At the HSE06 hybrid DFT level, an O vacancy in the interface region of SiO2 on Si(001), model 3 (2.7 Å into the amorphous SiO2 from interface 1, at a site bonded to 2 Si) (remark: one site in one model; this method missed its lab check) shows a Fermi contact coupling of 29Si at the atom carrying the most spin, charge state +1 of -754.9 MHz. At the HSE06 hybrid DFT level, Si substituting for C close to the interface between SiO2 and 4H-SiC(1-100) (0.2 Å into the amorphous SiO2 from interface 1, at a site bonded to 1 O + 3 Si) (remark: one site in one model; this method missed its lab check) shows a Fermi contact coupling of 29Si at the atom carrying the most spin, charge state -1 of -412.7 MHz. At the HSE06 hybrid DFT level, an O vacancy near the interface of Si4O5N2 on Si(001) (3.4 Å into the amorphous Si4O5N2 from interface 2, at a site bonded to 2 Si) (remark: one site in one model; this method missed its lab check) shows a Fermi contact coupling of 29Si at the atom carrying the most spin, charge state +1 of -1028.0 MHz. According to HSE06 hybrid DFT, an N vacancy near the interface of SiO2 on Si3N4 (5.0 Å into the amorphous Si3N4 from interface 2, at a site bonded to 3 Si) (remark: one site in one model; this method missed its lab check) has a Fermi contact coupling of 29Si at the atom carrying the most spin, charge state -2 of -379.6 MHz.